First-principles data

formula & symmetry & system & theory & mean lateral strain ε$_{lat}$ [%] \\
\hline
RuAl$_2$ & I4/mmm & [001] axis strained uniaxially by +0.5% & DFT (r2SCAN) & -0.125 \\
BiTiF$_6$ & R-3 & [0001] axis strained uniaxially by +0.75% & DFT (r2SCAN) & -0.499 \\